First-principles data

We ran PBE0-D3(BJ)//ωB97X-D3(BJ) on the gas-phase oxidative addition Ru(cod)(CO)2 + SiH2Cl2 → Ru(SiH2Cl)(cod)Cl(CO)2 (cod: 1,5-cyclooctadiene) (remark: the same calculation in ωB97M-V missed its lab check on transition metals' reaction enthalpies) and found that its reaction enthalpy ΔH$_{r}$ (298 K) is -99.5 kJ/mol.
We ran r²SCAN-D4//ωB97X-D3(BJ) on the gas-phase protolysis TiHCl3 + H2 → TiH2Cl2 + HCl (remark: the same calculation in ωB97M-V missed its lab check on transition metals' reaction enthalpies) and found that its reaction enthalpy ΔH$_{r}$ (298 K) is 200.4 kJ/mol.
We ran ωB97M-V//ωB97X-D3(BJ) on the gas-phase reaction SiCl(CH$_{3}$)$_{3}$ + HI → SiClI(CH$_{3}$)$_{2}$ + CH$_{4}$ and found that its reaction enthalpy ΔH$_{r}$ (298 K) is -79.0 kJ/mol, its ΔG$_{rxn}$ (100 °C, 1 bar) is -79.6 kJ/mol, its ΔG$_{rxn}$ (200 °C, 1 bar) is -79.4 kJ/mol, its ΔG$_{rxn}$ (300 °C, 1 bar) is -79.1 kJ/mol and its ΔG$_{rxn}$ (400 °C, 1 bar) is -78.6 kJ/mol.
We ran ωB97M-V//ωB97X-D3(BJ) on the gas-phase protolysis TaH3Cp2 + HI → TaH3CpI + CpH (remark: this method missed its lab check on transition metals' reaction enthalpies) and found that its reaction enthalpy ΔH$_{r}$ (298 K) is 82.1 kJ/mol, its ΔG$_{rxn}$ (100 °C, 1 bar) is 62.0 kJ/mol, its ΔG$_{rxn}$ (200 °C, 1 bar) is 56.9 kJ/mol, its ΔG$_{rxn}$ (300 °C, 1 bar) is 52.0 kJ/mol and its ΔG$_{rxn}$ (400 °C, 1 bar) is 47.2 kJ/mol.